strontium and tungsten co-doped Hf0.5Zr0.5O2, antipolar orthorhombic phase (Pbca), at 3.12% and 3.12% of cation sites, respectively, fully relaxed, single Hf15Zr15SrWO64 SQS | r2SCAN+rVV10 | Bader charge of Sr (average) 1.59 e | Bader charge of Hf (average) 2.73 e | Bader charge of Zr (average) 2.69 e | Bader charge of W (average) 3.14 e | Bader charge of O (average) -1.34 e